According to HSE06, the N-B pair (N_i–B_Al) in wurtzite AlN (No. 186) (charge +1, spin 1, about Cs symmetry, nucleus: N with 1 N at 1.27 Å, 1 B at 1.62 Å and 1 Al at 2.02 Å, part of the defect and with the most spin) (remark: the ground state is unsure; the sign means little, as η is near 1) has a C_Q(¹⁴N) of 0.88 MHz and an EFG asymmetry parameter η of 0.98.